First-principles data

Compound & Space group & Case & Theory & Result \\
\hline
La$_4$GeSi$_3$ & Pmm2 & (001)-plane biaxial strain: +0.75% & r²SCAN & near-Fermi-level density of states (DOS, window half-width ≈ 0.2 eV) 0.861 states/eV per atom; strain energy per atom 1.261 meV/atom; half-trace of the in-plane stress tensor (compression negative) 1.027 GPa \\
AlFe$_6$Ge & P$\bar{6}$m2 & (0001)-layered antiferromagnetic order & LDA (VWN) & near-Fermi-level density of states (DOS, window half-width ≈ 0.2 eV) 1.408 states/eV per atom; largest single-site spin moment (m$_{max}$) 1.401 μ_B \\
Sr$_2$GeO$_2$S$_2$ & C2/m & - & GGA-PBEsol & Hill-averaged shear modulus G$_H$ 37.37 GPa; isotropic Young's modulus in the Voigt–Reuss–Hill (VRH) scheme 95.42 GPa; ν (Hill average) 0.277; longitudinal sound speed in the polycrystalline material 5.180 km/s; polycrystalline shear wave velocity 2.877 km/s \\
OsReO6 & - & sheet & GGA-PBEsol & net magnetization 0.13 μB/atom \\
Mo$_2$PrSi$_2$C & P4/mmm & (001)-plane biaxial strain: -0.75% & r2SCAN+rVV10 & near-Fermi-level density of states (DOS, window half-width ≈ 0.2 eV) 0.457 states/eV per atom; strain energy per atom 2.671 meV/atom; half-trace of the in-plane stress tensor (compression negative) -3.485 GPa \\
CH$_7$P$_7$O$_4$ & Pc & (100)-plane biaxial strain: +2% & r2SCAN+D3(BJ)-ATM & orientationally averaged effective hole mass (harmonic average) 1.243 m₀ \\
Ni$_3$PdCo$_2$Fe$_4$ & Amm2 & - & PET-OMat-S (machine-learned potential) & lowest zone-center optical phonon frequency (negative if imaginary) 108.0 cm^-1 \\
Lu$_2$GeSe & R$\bar{3}$m & keeping the Lu$_2$SiSe lattice & GGA-PBEsol & θ$_D$ from the mean sound velocity 265.4 K \\
C8H8OS2 & P-1 & +1% biaxial strain in the (001) plane & r2SCAN+D3(BJ)-ATM & electron effective mass m* 5.07 m₀ \\
CuAgIn2S3Te & Cm & - & MACE-MPA-0+D3(BJ) (machine-learned potential) & heat of formation -0.41 eV/atom \\
Bi$_2$CdK$_2$Rb$_2$ & R$\bar{3}$m & - & GGA-PBEsol & heat of formation -0.34 eV/atom \\
FeB2 & P6/mmm & - & LDA & net magnetization 0.16 μB/atom \\
CuLi$_7$ & Fmmm & - & r2SCAN+rVV10 & theoretical band gap E$_g$ 0.00 eV \\
Cd$_5$ZnO$_6$ & P31m & - & r²SCAN & heat of formation -1.26 eV/atom \\
CrBaLi$_2$O$_4$ & I$\bar{4}$2m & ↑↑ spin arrangement & GGA-PBEsol & largest single-site spin moment (m$_{max}$) 1.436 μ_B \\
Pt$_7$Ge$_2$Si$_2$ & P3m1 & keeping the Ir$_7$Ge$_2$Si$_2$ lattice & vdW-DF-cx & near-Fermi-level density of states (DOS, window half-width ≈ 0.4 eV) 0.333 states/eV per atom \\